DFT results

We ran GGA-PBE on AlRbSiO₄ in P6₃, no. 173 and found that its density is 3.094 g/cm³, its mean distance to the nearest neighbour is 1.861 Å, its lattice constant a is 5.338 Å, its lattice constant c is 8.896 Å and its mean distance from the Rb site to its 9 nearest neighbours is 3.106 Å. When AlRbSiO4 (Pna21) is measured, the density is 3.14 g/cm³.

We ran mBJ on SnTiPb₂O₆ in I4/m, no. 87 (+1% biaxial strain in the (110) plane) (remark: doubtful) and found that its mean electron effective mass is 0.47 electron masses.

We ran GGA-PBEsol on L12 AuCu₃ in Pm3̄m, no. 221 (remark: without LO-TO splitting) and found that its highest zone-center phonon frequency is 225 cm⁻¹.

When ZnSnO2 in P4/nmm is calculated with LDA, the lowest optical phonon at the zone centre (negative if imaginary) is -120.0 cm⁻¹.

When AlIn₂P₂Sb in I4̄m2, no. 119 is calculated with GW (G0W0@PBE), the calculated smallest direct gap is 0.772 eV.

When Ca2CuO2Cl2 in I4/mmm (+1.2% shear strain between [110] and [001]) is calculated with PBE+D3(BJ), the density of states within about 0.2 eV of the Fermi level is 0.126 states/eV per atom, the energy relative to the unstrained cell is 0.194 meV/atom and the shear stress is 0.324 GPa.

When BiLi₆KO₆ in R3̄m, no. 166 is calculated with PBE0@PBE, the calculated smallest direct gap is 3.743 eV.

When cubic TiO₂ in Fm3̄m, no. 225 is calculated with LDA, the mean electron effective mass is 0.62 electron masses. In experiments on TiO2 (anatase, I41/amd), the electron mass is 1 m_e (single crystal).